{"formula": "ZrNb9 intermetallic", "sg": "#83", "xc": "r²SCAN", "shear modulus G [GPa]": 14, "Young's modulus E [GPa]": 42}
{"formula": "PtBe5 intermetallic", "sg": "#216", "xc": "r²SCAN", "mass per unit volume [g/cm³]": 7.53, "energy above the convex hull of competing phases [meV/atom]": -144, "energy of cohesion [eV per atom]": 4.60}
{"formula": "sellaite (magnesium fluoride)", "xc": "r²SCAN+rVV10", "heat of formation [eV per atom]": -3.87, "measured": "formation enthalpy -1124.2 kJ/mol (sellaite, 298.15 K)"}
{"formula": "rutile-type iron dioxide", "xc": "r²SCAN+U", "computed VBM–CBM gap [eV]": 1.24}
{"formula": "2H-barium nickelate", "xc": "r²SCAN+U+rVV10", "total magnetic moment per atom [Bohr magnetons per atom]": 0.00}
{"formula": "Ca4TlPb3", "sg": "I4/mmm", "xc": "r²SCAN", "shear modulus G [GPa]": 23, "Young's modulus E [GPa]": 58}
{"formula": "W15Te6Se10S14", "sg": "#143", "xc": "r²SCAN with independent particles and HSE06's gap, where absorption reaches 1 per μm", "threshold energy hν for an absorption coefficient of 1 per micron [eV]": 1.14}
{"formula": "W3Si2O12", "sg": "#15", "xc": "r²SCAN+U", "computed minimum direct energy gap [eV]": 1.75, "computed band-gap energy (incl. SOC) [eV]": 1.69}